Q: What does rev-vdW-DF2 give for ZrHf3Se3Te5 (P3m1)?
A: The calculated band gap Eg is 0.00 eV.

Task: estimate the B3PW91 result for GdSCl (P4/nmm).
Answer: calculated band gap Eg 2.29 eV

Q: What does MS2 give for Zr2CaBaO6 (P4/mmm) (at the lattice parameters of BaCaTi2O6)?
A: The calculated band gap Eg is 3.87 eV.

Task: estimate the LAK result for Mn2PbF6 (P-31m) (treated as non-magnetic).
Answer: calculated band gap Eg 0.00 eV

Q: What does r2SCAN give for YSrBaSbO6 (I-4) (remark: doubtful: two programs disagree under PBEsol)?
A: The calculated band gap Eg is 4.65 eV.

Task: estimate the HSE06 result for Sb2TeO6 (Cmce).
Answer: calculated band gap Eg 1.91 eV

Q: What does HSE06 give for Fe2Ba2OSe2H2 (I4/mmm) (remark: doubtful)?
A: The calculated band gap Eg is 1.83 eV.

Task: estimate the rSCAN result for YGaO3 (Pm-3m) (on the lattice of LaGaO3).
Answer: calculated band gap Eg 3.13 eV

Q: What does LC-ωPBE give for ScF3 (P63/mmc)?
A: The calculated band gap Eg is 13.11 eV.

Task: estimate the DD-r2SCANH result for InAlAgLiS4 (I-4) (+2.25% shear deformation between [001] and [100]).
Answer: calculated band gap Eg 3.65 eV

Q: What does LDA give for Al4Ag5 (Immm) (+2.4% biaxial strain in (010), no Poisson relaxation)?
A: The calculated band gap Eg is 0.00 eV.

Task: estimate the PBEsol result for Cu2CdGeTe4 (Ama2).
Answer: calculated band gap Eg 0.00 eV

Task: estimate the LDA+U result for ZrHfIn2F10 (Cm).
Answer: calculated band gap Eg 3.55 eV

Q: What does HSE06 give for Sc3FeIn (Pm-3m)?
A: The calculated band gap Eg is 0.00 eV.

Q: What does HSEsol give for CuNi (Pm-3m)?
A: The calculated band gap Eg is 0.00 eV.

Task: estimate the HSE06 result for Bi2Cu4AuNi5 (Cm).
Answer: calculated band gap Eg 0.00 eV